Simulation summary

Calculations on orthorhombic RuGe2 (Cmce) with r²SCAN yield a magnetic moment of 0.00 μB/atom.

With r²SCAN, we obtain for orthorhombic MoAl2 (Fddd) a magnetic moment of 0.00 μB/atom.

With PBEsol, we obtain for orthorhombic MgGa2Al (Pnma) a magnetic moment of 0.00 μB/atom.

With r²SCAN, we obtain for trigonal CaSc35Sb18P18 (P3m1) a magnetic moment of 0.00 μB/atom.

With r2SCAN+U+rVV10, we obtain for orthorhombic Ga2VO4 (Imma) a magnetic moment of 0.00 μB/atom.

With r²SCAN, we obtain for hexagonal Hf2PbB (P63/mmc) a magnetic moment of 0.00 μB/atom.

With r2SCAN+rVV10, we obtain for tetragonal Ga4SnSb2Se (I-4) a magnetic moment of 0.00 μB/atom.

With r²SCAN, we obtain for triclinic RuZn8Ge7As12P4 (P1) a magnetic moment of 0.00 μB/atom.

Calculations on monoclinic LaTh2As3 (C2/m) with r2SCAN+rVV10 yield a magnetic moment of 0.00 μB/atom.

Calculations on Ca2Cu (Pnma) with rev-vdW-DF2 yield a magnetic moment of 0.00 μB/atom.

Calculations on cubic GdNi7O12 (Im-3) with r²SCAN (remark: the magnetic order is undecided) yield a magnetic moment of 0.00 μB/atom.

With r2SCAN+rVV10, we obtain for monoclinic In2GeSe4 (C2/m) a magnetic moment of 0.00 μB/atom.

Calculations on Sc2InN (P63/mmc) with PBEsol yield a magnetic moment of 0.00 μB/atom.

With r2SCAN+U+rVV10, we obtain for Ni2SiO4 (Fd-3m) a magnetic moment of 0.00 μB/atom.

With HSE06+D3, we obtain for rhombohedral CaGeBr4 (R-3m) a magnetic moment of 0.00 μB/atom.

Calculations on triclinic SrLa2Co3O9 (P-1) with r²SCAN yield a magnetic moment of 0.47 μB/atom.

Calculations on Mg3SeS2 (P-3m1) with HSEsol yield a magnetic moment of 0.00 μB/atom.

With r²SCAN, we obtain for cubic Zr6Ni16Al7 (Fm-3m) a magnetic moment of 0.00 μB/atom.

With r²SCAN, we obtain for Mg2Pt3Ga (R-3m) a magnetic moment of 0.00 μB/atom.

With r2SCAN+rVV10, we obtain for wurtz-stannite Cu2CdSiS4 a magnetic moment of 0.00 μB/atom.

Calculations on monoclinic HgC4N2H14Br4 (P21/c) with r2SCAN+D4 yield a magnetic moment of 0.00 μB/atom.

With r2SCAN+U+rVV10, we obtain for triclinic Ba16PbMn7I48 (P-1) (remark: the magnetic order is undecided) a magnetic moment of 0.07 μB/atom.

With r2SCANh, we obtain for tetragonal Sr16AlRh7Ta8O48 (I4/m) a magnetic moment of 0.00 μB/atom.

Calculations on scheelite-type ScVO4 (I41/a) with PBE0 yield a magnetic moment of 0.00 μB/atom.

With r2SCAN+rVV10, we obtain for Cu2MgIn2S5 (C2221) a magnetic moment of 0.00 μB/atom.

With r2SCAN+U, we obtain for ScV2O6 (C2/m) (remark: the magnetic order is undecided) a magnetic moment of 0.11 μB/atom.

Calculations on hexagonal BaTaSe3 (P63/mmc) with r2SCAN+rVV10 yield a magnetic moment of 0.00 μB/atom.

With r²SCAN, we obtain for orthorhombic Rb2AgNbS4 (Fddd) a magnetic moment of 0.00 μB/atom.

With r²SCAN, we obtain for Sr2AuBi (Fm-3m) a magnetic moment of 0.00 μB/atom.

With HSE06, we obtain for monoclinic Rb3PbF6 (P21/c) (remark: the magnetic order is undecided) a magnetic moment of 0.00 μB/atom.

With r²SCAN, we obtain for tetragonal Tm4As3Se (I4/mmm) (remark: 4f moments left out) a magnetic moment of 0.00 μB/atom.

With HSE06+D3, we obtain for rhombohedral BiSiTe3 (R-3) a magnetic moment of 0.00 μB/atom.